First-principles data

formula & system & functional & Ti 3d component of the MO hosting the attached electron after geometry relaxation of the anion [%] & C 2p component of the MO hosting the attached electron after geometry relaxation of the anion [%] & r$_{rms}$ of the extra electron's orbital in the relaxed anion [Å] \\
\hline
gaseous Ti(vinyl)(NMe2)3 & name: tris(dimethylamido)(vinyl)titanium & ωB97M-V//ωB97X-D3(BJ) & 89 & 7 & 1.3 \\